First-principles data

At the optB88-vdW//rev-vdW-DF2 level, the reaction MoF6* → MoF5* + F* on Si-terminated tetragonal MoSi2(112) precovered with 3.2 N(CH3)2 per nm² (1.24 nm² cell) (remark: the same calculation in rev-vdW-DF2 missed its lab check on clean surfaces' barriers; the saddle is mainly another motion than the bond's breaking; the clean surface's value is doubtful; it binds differently on the clean surface) shows a TS energy shift, covered minus clean surface, gas-referenced of 0.00 eV.